Calculated properties

- WMoN2 (Cc): MACE-MPA-0 (machine-learned potential) (remark: doubtful) lowest optical phonon at the zone centre (negative if imaginary) 71.88 cm⁻¹
- TiNbSi4 (C2/m), -0.75% (001) biaxial strain: rSCAN calculated band gap 0.00 eV
- TiHf3Se4Te4, nanosheet: rSCAN density of states within about 0.2 eV of the Fermi level 0.176 states/eV per atom
- GeSiO4 (Pmn21), +2.4% (001) biaxial strain: r2SCAN+D3(BJ) calculated smallest direct gap 3.238 eV
- Al4Bi2O9 (Pbam), +1% (001) biaxial strain: PBE0@PBE calculated smallest direct gap 4.783 eV
- TiZrBa2O6 (Fm-3m): PBEsol (remark: without LO-TO splitting) highest zone-center phonon frequency 770 cm⁻¹
- In2CO (P4/mmm), -1% biaxial strain in the (001) plane: PBE mean Fermi velocity 8.135 10⁵ m/s, energy relative to the unstrained cell 2.141 meV/atom, mean in-plane stress, positive in tension -2.371 GPa
- Li2N2S3O3 (C2), uniaxial [100] strain of -1%: LDA (remark: doubtful: the gap is so narrow that the bands may be inverted) hole mass (harmonic mean over directions) 1.616 m_e
- matlockite (PbFCl) (P4/nmm), +1.5% (001) biaxial strain: RPBE mean electron effective mass 0.47 electron masses
- NbTaN2 (P4/mmm): revTPSS (remark: doubtful) density of states within about 0.2 eV of the Fermi level 0.440 states/eV per atom, mean Fermi velocity 8.188 10⁵ m/s
- VTl3Se4 (I-43m): r2SCAN+rVV10 volume 29.0 Å³ per atom
- KTi2CP (P4mm), -2.25% biaxial strain in the (110) plane: PBE (remark: doubtful) density of states within about 0.2 eV of the Fermi level 0.328 states/eV per atom
- Co3Ir3MoTi (P-4m2), +1% (001) biaxial strain: PBEsol calculated band gap 0.00 eV
- SbPS4 (P3m1): PBE+D3(BJ) density 3.848 g/cm³, mean distance to the nearest neighbour 2.489 Å, lattice constant a 3.464 Å, lattice constant c 11.67 Å, mean distance from the P site to its 6 nearest neighbours 2.390 Å
- NbHf4N5 (I4/mmm): vdW-DF volume 11.9 Å³ per atom
- Ca2SbBr (P-6m2): PBEsol volume 36.4 Å³ per atom